Calculated properties

1. shorted capacitor of wurtzite Al0.67Sc0.33N (0001) on Pt(111) and under Zr-ended ZrN(111), 8 cation planes thick, ordered alloy with zigzag chains of the rarer cation, fcc Pt and rock-salt ZrN strained to fit the film, abrupt single-domain model, polarized away from the top interface, at the interface that the polarization points away from: r2SCAN+rVV10 (remark: not checked against measurements) areal density of N(film)–Zr(electrode) contacts 10.9 per nm², d$_{min}$(N_film–Zr_electrode) 2.11 angstrom, avg. contact length, film N to electrode Zr 2.14 angstrom, areal density of Sc(film)–Zr(electrode) contacts 10.9 per nm², d$_{min}$(Sc_film–Zr_electrode) 3.25 angstrom, avg. contact length, film Sc to electrode Zr 3.26 angstrom